Compound	Symmetry	Theory	Resistivity times mean free path, ρλ (in the basal plane) [10⁻¹⁶ Ω m²]	Resistivity times mean free path, ρλ (along c) [10⁻¹⁶ Ω m²]
RhNb	P4/mmm	DFT (PBEsol)	5.694	5.546